[DFT (LDA)] MgWO4 [C2/c] (remark: doubtful: it includes the strain energy of another functional's geometry): energy of formation = -2.68 eV per atom [experiment: MgWO4 (P2/c): formation enthalpy = -1518.3 kJ/mol (298 K, drop solution calorimetry)]